Relaxed structures from a DFT study of a Ga vacancy near the interface of pseudomorphic Al0.5Ga0.5N on GaN(0001)

They can include metastable forms and reference structures, such as a clean host or a free molecule. Learned potentials proposed many of the starting structures, and made any amorphous part.

A periodic cell (Al40Ga119N160, charge -3), relaxed in HSE06:
319
Lattice="12.7344 0 0 0 11.0283 0 0 0 25.6158" pbc="T T T"
N 0.003 1.84 0.732
N 3.174 1.841 0.685
N 6.37 1.84 0.666
N 9.558 1.841 0.691
N 1.587 4.596 0.685
N 4.77 4.601 0.732
N 7.966 4.6 0.69
N 11.148 4.598 0.731
N 6.365 7.348 0.683
N 3.183 7.353 0.73
N 9.556 7.354 0.73
N 12.732 7.352 0.685
N 1.592 10.111 0.729
N 4.772 10.099 0.683
N 7.962 10.102 0.732
N 11.142 10.108 0.685
Ga 1.599 0.923 1.335
Ga 4.786 0.925 1.279
Ga 7.948 0.93 1.298
Ga 11.138 0.917 1.323
Ga 0.005 3.679 1.337
Ga 3.179 3.673 1.319
Ga 6.372 3.662 1.297
Ga 9.547 3.675 1.322
Ga 1.587 6.431 1.322
Ga 4.78 6.435 1.334
Ga 7.954 6.431 1.321
Ga 11.147 6.436 1.337
Ga 3.189 9.194 1.334
Ga 6.361 9.186 1.316
Ga 9.555 9.194 1.336
Ga 12.73 9.189 1.322
N 1.592 0.919 3.302
N 4.774 0.919 3.273
N 7.959 0.921 3.283
N 11.142 0.917 3.295
N 0.001 3.677 3.303
N 3.179 3.675 3.292
N 6.369 3.676 3.282
N 9.55 3.676 3.294
N 1.589 6.432 3.294
N 4.776 6.436 3.301
N 7.957 6.434 3.293
N 11.144 6.434 3.303
N 3.183 9.191 3.3
N 6.364 9.188 3.291
N 9.554 9.191 3.302
N 12.732 9.188 3.293
Ga -0.001 1.837 3.921
Ga 3.189 1.836 3.913
Ga 6.365 1.837 3.902
Ga 9.546 1.836 3.914
Ga 1.593 4.595 3.924
Ga 4.778 4.592 3.909
Ga 7.955 4.593 3.913
Ga 11.14 4.594 3.921
Ga 0 7.352 3.925
Ga 3.183 7.352 3.919
Ga 6.367 7.354 3.922
Ga 9.549 7.352 3.92
Ga 1.591 10.108 3.92
Ga 4.776 10.115 3.912
Ga 7.956 10.113 3.909
Ga 11.143 10.109 3.924
N 3.183 1.837 5.879
N 6.365 1.837 5.873
N 9.549 1.837 5.88
N 12.733 1.838 5.884
N 1.591 4.595 5.886
N 4.774 4.594 5.877
N 7.957 4.594 5.879
N 11.141 4.595 5.885
N -0.001 7.352 5.887
N 3.181 7.351 5.883
N 6.366 7.352 5.884
N 9.55 7.351 5.884
N 1.59 10.108 5.884
N 4.774 10.11 5.878
N 7.958 10.109 5.877
N 11.142 10.108 5.886
Ga 1.591 0.919 6.515
Ga 4.776 0.919 6.511
Ga 7.956 0.918 6.511
Ga 11.14 0.919 6.516
Ga 3.184 3.675 6.513
Ga 6.365 3.674 6.51
Ga 9.548 3.675 6.513
Ga 12.733 3.675 6.518
Ga 1.591 6.433 6.519
Ga 4.774 6.431 6.514
Ga 7.957 6.431 6.514
Ga 11.14 6.433 6.519
Ga -0.001 9.19 6.519
Ga 3.183 9.19 6.515
Ga 6.366 9.191 6.512
Ga 9.547 9.19 6.515
N 1.589 0.917 8.473
N 4.773 0.918 8.467
N 7.956 0.918 8.469
N 11.141 0.918 8.471
N 3.181 3.675 8.469
N 6.364 3.675 8.469
N 9.549 3.675 8.469
N 12.732 3.675 8.475
N 1.589 6.433 8.474
N 4.772 6.432 8.472
N 7.957 6.432 8.469
N 11.14 6.433 8.476
N 3.181 9.189 8.473
N 6.365 9.19 8.468
N 9.548 9.189 8.473
N 12.732 9.189 8.474
Ga 3.183 1.837 9.112
Ga 6.364 1.836 9.112
Ga 9.549 1.837 9.111
Ga 12.731 1.836 9.116
Ga 1.591 4.594 9.114
Ga 4.772 4.593 9.114
Ga 7.957 4.594 9.111
Ga 11.139 4.593 9.116
Ga -0.001 7.352 9.117
Ga 3.181 7.351 9.116
Ga 6.366 7.352 9.11
Ga 9.547 7.351 9.116
Ga 1.589 10.108 9.117
Ga 4.775 10.109 9.112
Ga 7.955 10.108 9.114
Ga 11.141 10.109 9.114
N 3.183 1.837 11.059
N 6.361 1.834 11.06
N 9.55 1.837 11.058
N 12.729 1.835 11.068
N 1.59 4.596 11.062
N 4.77 4.592 11.063
N 7.958 4.595 11.057
N 11.138 4.594 11.067
N 3.178 7.349 11.068
N 9.546 7.349 11.068
N -0.001 7.353 11.067
N 6.366 7.351 11.057
N 1.586 10.106 11.069
N 4.774 10.108 11.059
N 7.954 10.105 11.065
N 11.142 10.109 11.062
Ga 1.592 0.919 11.712
Ga 4.772 0.916 11.723
Ga 7.955 0.919 11.71
Ga 11.137 0.916 11.722
Ga -0.001 3.676 11.712
Ga 3.179 3.672 11.719
Ga 6.366 3.673 11.71
Ga 9.545 3.673 11.716
Ga 1.587 6.43 11.724
Ga 4.776 6.432 11.71
Ga 7.952 6.43 11.72
Ga 11.14 6.433 11.714
Ga 3.184 9.19 11.712
Ga 6.361 9.186 11.72
Ga 9.549 9.19 11.712
Ga 12.729 9.189 11.726
N 7.985 0.935 13.644
N 6.395 3.691 13.643
N 4.803 6.45 13.648
N 1.618 0.935 13.651
N 4.742 0.898 13.668
N 11.11 0.899 13.672
N 0.027 3.692 13.653
N 3.147 3.657 13.666
N 9.52 3.659 13.664
N 1.558 6.415 13.679
N 7.925 6.416 13.671
N 11.17 6.45 13.656
N 3.21 9.206 13.651
N 6.332 9.166 13.668
N 9.58 9.206 13.651
N 12.7 9.173 13.682
Ga -0.001 1.837 14.298
Al 3.184 1.835 14.281
Ga 6.365 1.837 14.316
Al 9.542 1.837 14.273
Al 1.589 4.59 14.278
Ga 4.776 4.591 14.293
Al 7.954 4.59 14.273
Ga 11.139 4.594 14.295
Al 6.362 7.347 14.283
Ga 3.189 7.353 14.298
Ga 9.546 7.354 14.3
Al 12.729 7.351 14.28
Ga 1.596 10.112 14.299
Al 4.774 10.108 14.283
Ga 7.954 10.111 14.295
Al 11.134 10.11 14.283
N 3.142 1.825 16.148
N 9.521 1.829 16.141
N 7.938 4.574 16.141
N 4.744 10.075 16.149
N 0.024 1.855 16.238
N 6.394 1.853 16.235
N 1.552 4.578 16.161
N 4.788 4.608 16.217
N 11.172 4.614 16.237
N 6.332 7.318 16.165
N 12.699 7.337 16.166
N 3.209 7.365 16.237
N 9.578 7.368 16.24
N 1.619 10.127 16.243
N 7.978 10.111 16.218
N 11.103 10.095 16.168
Al 1.607 0.932 16.827
Ga 11.11 0.924 16.84
Al 0.003 3.678 16.816
Ga 3.179 3.661 16.824
Ga 9.527 3.663 16.825
Ga 1.583 6.426 16.822
Al 4.782 6.418 16.833
Ga 7.942 6.406 16.84
Al 11.143 6.437 16.818
Al 3.2 9.198 16.828
Ga 6.352 9.182 16.828
Al 9.54 9.201 16.833
Ga 12.719 9.193 16.827
Ga 4.782 0.919 16.904
Al 7.956 0.924 16.872
Al 6.373 3.671 16.871
N 8.174 0.836 18.647
N 6.407 3.907 18.646
N 4.546 0.782 18.733
N 1.582 0.95 18.71
N 0.03 3.701 18.706
N 11.185 6.446 18.706
N 4.781 6.472 18.714
N 3.185 9.166 18.711
N 9.605 9.183 18.713
N 11.141 0.913 18.786
N 3.137 3.658 18.771
N 9.527 3.663 18.774
N 1.545 6.404 18.775
N 7.957 6.443 18.787
N 6.329 9.156 18.773
N 12.7 9.172 18.779
Ga 0.003 1.847 19.347
Al 3.194 1.812 19.327
Al 9.509 1.815 19.335
Al 1.589 4.582 19.34
Ga 4.822 4.562 19.331
Al 7.922 4.579 19.335
Ga 11.141 4.593 19.34
Ga 3.183 7.345 19.345
Al 6.358 7.34 19.334
Al 12.726 7.349 19.34
Ga 9.566 7.364 19.345
Ga 1.61 10.128 19.331
Al 4.755 10.121 19.326
Al 11.123 10.118 19.336
Ga 7.95 10.162 19.329
N 3.13 1.821 21.237
N 9.526 1.821 21.246
N 1.552 4.575 21.24
N 7.933 4.584 21.246
N 6.331 7.326 21.24
N 12.698 7.333 21.239
N 4.731 10.068 21.236
N 11.108 10.092 21.24
N 0.028 1.861 21.319
N 4.794 4.618 21.313
N 11.175 4.614 21.312
N 3.202 7.365 21.317
N 9.59 7.369 21.317
N 1.618 10.129 21.307
N 7.99 10.113 21.313
N 6.396 1.854 21.645
Ga 4.791 0.925 21.795
Al 7.941 0.929 21.847
Al 6.369 3.656 21.847
Ga 6.355 9.191 21.849
Al 1.6 0.927 21.863
Ga 11.125 0.921 21.86
Al 0.003 3.679 21.867
Ga 3.184 3.662 21.852
Ga 9.528 3.664 21.857
Ga 1.581 6.423 21.863
Al 4.778 6.428 21.858
Ga 7.949 6.423 21.856
Al 11.146 6.434 21.866
Al 3.189 9.194 21.86
Al 9.549 9.196 21.86
Ga 12.723 9.19 21.856
N 1.618 0.938 23.771
N 4.697 0.874 23.841
N 8.049 0.909 23.792
N 11.121 0.899 23.837
N 0.035 3.698 23.773
N 3.146 3.658 23.834
N 9.52 3.658 23.838
N 6.403 3.76 23.792
N 1.554 6.411 23.835
N 7.933 6.427 23.835
N 4.804 6.465 23.769
N 11.182 6.451 23.772
N 3.208 9.204 23.769
N 6.332 9.17 23.832
N 9.597 9.204 23.77
N 12.701 9.168 23.831
Ga 6.371 1.841 24.195
Ga 0.007 1.84 24.38
Al 3.183 1.83 24.384
Al 9.555 1.832 24.394
Al 1.591 4.59 24.39
Ga 4.781 4.605 24.377
Al 7.956 4.604 24.393
Ga 11.145 4.595 24.38
Ga 3.187 7.356 24.377
Al 6.364 7.355 24.384
Ga 9.559 7.358 24.377
Al 12.732 7.35 24.391
Ga 1.597 10.114 24.376
Al 4.767 10.111 24.381
Ga 7.969 10.109 24.376
Al 11.14 10.109 24.388

A periodic cell (Al40Ga119N160, charge +4, net moment 1 μB), relaxed in HSE06:
319
Lattice="12.7344 0 0 0 11.0283 0 0 0 25.6158" pbc="T T T"
N 3.172 1.848 0.693
N 9.529 1.848 0.665
N 6.357 1.853 0.696
N 12.725 1.853 0.735
N 1.581 4.607 0.691
N 4.773 4.609 0.725
N 7.944 4.608 0.678
N 11.135 4.611 0.735
N 3.177 7.367 0.735
N 6.358 7.369 0.692
N 9.543 7.372 0.735
N 12.723 7.365 0.687
N 1.585 10.124 0.732
N 4.764 10.123 0.691
N 7.95 10.136 0.712
N 11.13 10.123 0.686
Ga 1.583 0.932 1.378
Ga 4.763 0.931 1.36
Ga 7.952 0.94 1.367
Ga 11.122 0.93 1.355
Ga 3.17 3.69 1.362
Ga 6.364 3.692 1.367
Ga 9.535 3.685 1.352
Ga 12.73 3.693 1.377
Ga 1.576 6.444 1.361
Ga 7.946 6.445 1.361
Ga 4.773 6.45 1.373
Ga 11.14 6.452 1.375
Ga 3.176 9.205 1.378
Ga 6.358 9.204 1.361
Ga 9.545 9.212 1.37
Ga 12.718 9.199 1.36
N 1.585 0.928 3.316
N 4.769 0.927 3.302
N 7.95 0.93 3.307
N 11.128 0.927 3.302
N 3.176 3.683 3.305
N 6.362 3.681 3.307
N 9.539 3.681 3.299
N 12.727 3.685 3.316
N 1.582 6.441 3.306
N 4.771 6.441 3.313
N 7.949 6.438 3.306
N 11.135 6.443 3.315
N 3.179 9.2 3.316
N 6.36 9.2 3.304
N 9.541 9.202 3.311
N 12.723 9.198 3.306
Ga 12.722 1.845 3.949
Ga 4.769 4.601 3.949
Ga 11.132 4.602 3.948
Ga 3.175 7.358 3.949
Ga 9.541 7.361 3.949
Ga 3.177 1.846 3.952
Ga 6.359 1.845 3.953
Ga 9.542 1.847 3.952
Ga 1.585 4.604 3.951
Ga 7.953 4.601 3.951
Ga 6.361 7.361 3.952
Ga 12.727 7.36 3.952
Ga 1.582 10.115 3.95
Ga 4.77 10.118 3.954
Ga 7.95 10.119 3.952
Ga 11.133 10.119 3.952
N 3.18 1.839 5.904
N 6.362 1.838 5.907
N 9.541 1.839 5.906
N 12.725 1.838 5.903
N 1.586 4.596 5.902
N 4.772 4.595 5.902
N 7.953 4.594 5.905
N 11.133 4.595 5.902
N 3.178 7.353 5.9
N 6.362 7.356 5.904
N 9.543 7.356 5.903
N 12.728 7.353 5.903
N 1.585 10.11 5.901
N 4.771 10.112 5.907
N 7.952 10.114 5.907
N 11.134 10.112 5.906
Ga 1.585 0.919 6.53
Ga 4.77 0.921 6.538
Ga 7.952 0.92 6.542
Ga 11.134 0.921 6.537
Ga 3.178 3.678 6.531
Ga 6.361 3.675 6.538
Ga 9.545 3.675 6.537
Ga 12.728 3.677 6.531
Ga 1.586 6.434 6.532
Ga 4.769 6.434 6.531
Ga 7.953 6.434 6.531
Ga 11.136 6.434 6.531
Ga 3.176 9.19 6.531
Ga 6.363 9.191 6.538
Ga 9.543 9.192 6.537
Ga 12.728 9.191 6.53
N 1.586 0.914 8.492
N 4.774 0.916 8.503
N 7.953 0.914 8.513
N 11.133 0.917 8.502
N 3.179 3.672 8.49
N 6.362 3.666 8.505
N 9.546 3.667 8.503
N 12.73 3.672 8.492
N 1.587 6.428 8.491
N 4.771 6.427 8.493
N 7.954 6.426 8.491
N 11.137 6.428 8.493
N 3.178 9.183 8.492
N 6.366 9.185 8.504
N 9.541 9.186 8.505
N 12.729 9.185 8.489
Ga 3.176 1.836 9.11
Ga 6.362 1.831 9.129
Ga 9.545 1.833 9.128
Ga 12.731 1.835 9.111
Ga 1.589 4.591 9.112
Ga 4.766 4.589 9.113
Ga 7.956 4.592 9.112
Ga 11.14 4.59 9.113
Ga 3.178 7.344 9.114
Ga 6.363 7.341 9.112
Ga 9.545 7.342 9.113
Ga 12.732 7.347 9.11
Ga 1.586 10.103 9.111
Ga 4.767 10.101 9.109
Ga 7.953 10.104 9.128
Ga 11.142 10.103 9.109
N 3.179 1.832 11.078
N 6.367 1.821 11.128
N 9.541 1.826 11.125
N 12.73 1.829 11.08
N 1.594 4.585 11.08
N 4.768 4.581 11.084
N 7.958 4.588 11.082
N 11.141 4.583 11.085
N 0.002 7.343 11.076
N 3.179 7.335 11.085
N 6.364 7.332 11.082
N 9.544 7.334 11.085
N 1.586 10.097 11.08
N 4.768 10.095 11.078
N 7.952 10.103 11.126
N 11.145 10.099 11.077
Ga 1.589 0.907 11.686
Ga 4.75 0.897 11.688
Ga 7.957 0.908 11.714
Ga 11.153 0.901 11.694
Ga 0.004 3.667 11.691
Ga 3.179 3.666 11.706
Ga 6.364 3.683 11.685
Ga 9.548 3.683 11.7
Ga 1.587 6.419 11.703
Ga 4.768 6.416 11.697
Ga 7.954 6.42 11.708
Ga 11.148 6.424 11.688
Ga 0 9.175 11.7
Ga 3.173 9.172 11.688
Ga 6.345 9.163 11.687
Ga 9.566 9.169 11.678
N 1.618 0.917 13.655
N 4.717 0.873 13.675
N 11.13 0.884 13.677
N 3.16 3.645 13.695
N 0.037 3.68 13.661
N 6.394 3.696 13.662
N 9.526 3.669 13.689
N 1.561 6.399 13.685
N 4.798 6.42 13.674
N 7.928 6.394 13.7
N 11.181 6.44 13.658
N 6.316 9.131 13.674
N 3.205 9.182 13.657
N 9.598 9.175 13.651
N 12.705 9.159 13.681
N 7.984 0.917 13.866
Al 3.16 1.824 14.24
Ga 6.27 1.869 14.194
Al 9.629 1.871 14.202
Al 1.596 4.584 14.248
Al 0.007 7.342 14.243
Al 6.354 7.311 14.248
Ga 7.955 9.981 14.188
Al 4.756 10.076 14.232
Al 11.153 10.092 14.24
Ga 0.018 1.829 14.253
Ga 4.773 4.58 14.284
Al 7.955 4.58 14.265
Ga 11.166 4.597 14.253
Ga 3.179 7.331 14.261
Ga 9.564 7.319 14.254
Ga 1.591 10.092 14.253
Al 7.958 0.891 16.052
N 3.146 1.803 16.147
N 9.546 1.828 16.145
N 4.739 10.055 16.14
N 0.03 1.843 16.23
N 6.371 1.819 16.222
N 7.917 4.538 16.201
N 1.573 4.561 16.159
N 11.183 4.607 16.23
N 3.222 7.334 16.237
N 6.332 7.303 16.162
N 12.71 7.327 16.152
N 9.579 7.353 16.233
N 1.623 10.108 16.229
N 7.979 10.079 16.214
N 11.107 10.082 16.153
N 4.844 4.555 16.294
Ga 4.752 0.876 16.732
Ga 6.34 9.155 16.745
Al 1.595 0.9 16.766
Ga 11.147 0.899 16.756
Ga 3.176 3.647 16.785
Al 6.398 3.593 16.817
Al 0.017 3.67 16.77
Ga 9.565 3.677 16.764
Ga 1.584 6.412 16.781
Al 4.782 6.396 16.787
Ga 7.951 6.416 16.771
Al 11.161 6.434 16.765
Al 3.178 9.158 16.77
Al 9.561 9.179 16.75
Ga 12.731 9.173 16.777
N 4.5 0.744 18.667
N 1.611 0.921 18.675
N 11.108 0.907 18.735
N 0.044 3.693 18.681
N 9.559 3.71 18.747
N 4.813 6.391 18.696
N 11.193 6.476 18.672
N 6.307 9.128 18.736
N 3.199 9.165 18.679
N 9.581 9.221 18.667
N 3.154 3.644 18.766
N 1.552 6.405 18.752
N 7.928 6.419 18.751
N 12.69 9.182 18.75
N 6.467 3.529 18.88
Ga 0.049 1.852 19.317
Al 3.112 1.85 19.327
Al 1.586 4.598 19.327
Ga 11.224 4.664 19.328
Ga 3.173 7.32 19.322
Al 6.334 7.284 19.331
Ga 9.595 7.33 19.322
Al 0.009 7.368 19.323
Al 4.735 10.021 19.325
Ga 1.591 10.098 19.319
Al 11.146 10.116 19.328
Al 9.875 2.055 19.428
Ga 4.728 4.581 19.388
Al 8.055 4.66 19.371
Ga 7.944 9.74 19.407
N 6.837 2.345 19.535
N 6.705 2.245 20.787
N 3.113 1.842 21.214
N 9.557 1.861 21.205
N 1.554 4.581 21.217
N 7.973 4.671 21.231
N 6.327 7.361 21.218
N 12.7 7.35 21.213
N 4.722 10.071 21.209
N 11.106 10.117 21.211
N 7.971 10.163 21.241
N 0.013 1.88 21.273
N 11.183 4.644 21.281
N 4.771 4.66 21.312
N 3.197 7.37 21.28
N 9.59 7.418 21.273
N 1.616 10.144 21.283
Al 8.043 0.942 21.787
Al 1.532 0.929 21.878
Ga 11.166 0.913 21.901
Al 0.005 3.703 21.881
Ga 3.148 3.702 21.907
Ga 9.565 3.746 21.911
Al 6.381 3.895 21.861
Ga 1.564 6.431 21.878
Al 4.756 6.483 21.891
Ga 7.968 6.51 21.897
Al 11.158 6.469 21.88
Al 3.132 9.154 21.877
Ga 6.326 9.189 21.908
Al 9.591 9.218 21.886
Ga 12.72 9.19 21.875
Ga 4.422 0.737 21.968
N 7.962 0.98 23.655
N 6.4 3.713 23.71
N 4.727 0.915 23.805
N 11.096 0.919 23.822
N 1.616 0.958 23.754
N 0.026 3.714 23.76
N 3.14 3.674 23.832
N 9.514 3.682 23.824
N 1.549 6.43 23.821
N 7.92 6.444 23.825
N 4.806 6.477 23.765
N 11.167 6.478 23.758
N 3.211 9.229 23.753
N 6.326 9.194 23.822
N 9.571 9.243 23.752
N 12.689 9.191 23.817
Al 3.143 1.87 24.442
Ga 6.37 1.874 24.386
Al 9.534 1.861 24.401
Ga 12.728 1.867 24.424
Al 1.572 4.616 24.427
Ga 4.768 4.622 24.413
Al 7.954 4.62 24.417
Ga 11.152 4.627 24.423
Ga 3.175 7.367 24.422
Al 6.357 7.365 24.432
Ga 9.554 7.38 24.423
Al 12.723 7.369 24.42
Ga 1.583 10.127 24.417
Al 4.759 10.097 24.442
Ga 7.955 10.144 24.399
Al 11.133 10.125 24.425
